- triclinic RbCuS2O8 (space group P-1, #2): r2SCAN electron mass (at 25° from a) 9.0 m_e, electron mass (at 20° from c) 31 m_e
- trigonal In2ZrF6 (indium zirconium fluoride) (space group P-3m1, #164): r2SCAN+rVV10 electron mass (in the ab plane) 0.52 m_e, electron mass (along c) 1.5 m_e
- monoclinic C14H14O2S (space group Pc, #7): r2SCAN+rVV10 electron mass (along b) 3.7 m_e, electron mass (at 8° from c) 15 m_e, electron mass (at 8° from the normal to the bc plane) 47 m_e
- rhombohedral CsTl2VCl6 (cesium thallium vanadium chloride) (space group R-3, #148): r2SCAN+U+rVV10 electron mass (in the ab plane) 14 m_e, electron mass (along c) 4.1 m_e
- orthorhombic GaZn2O2N (space group Cmc2_1, #36): r2SCAN electron mass (along c) 0.19 m_e, electron mass (along b) 0.20 m_e, electron mass (along a) 0.20 m_e
- La3Ta2O2N5 (space group I4/mmm): r2SCAN electron mass (in the ab plane) 0.14 m_e
- monoclinic SrPb2MgCl8 (strontium lead magnesium chloride) (space group P2/m, #10): r2SCAN+rVV10 electron mass (along b) 0.42 m_e, electron mass (at 11° from c) 0.90 m_e, electron mass (at 11° from the normal to the bc plane) 5.7 m_e
- La3MnFeS7 (space group P63): r2SCAN electron mass (along c) 24 m_e